Calculated properties

Calculations on an O atom (bonded to 1 In, 1 Ga and 1 Zn; 2.77 Å from the defect) at an O vacancy holding one H (charge -1; as H on metal; the missing O was bonded to 3 In and 1 Ga; nearest metals Zn at 1.4 Å, In at 1.8 Å, In at 2.3 Å, Ga at 3.0 Å and Ga at 3.5 Å) in low-density a-InGaZnO4 (ρ = 5.53 g/cm³) with r2SCAN (remark: such values missed their lab check; a learned potential made the glass; metals trap two of the electrons, and in HSE06 such forms are almost never as stable as charge +1; includes a lasting rearrangement of the glass; the sign means little, as η is near 1) yield a ¹⁷O quadrupole coupling constant (C_Q) of -5.15 MHz and an electric field gradient asymmetry parameter of 0.90.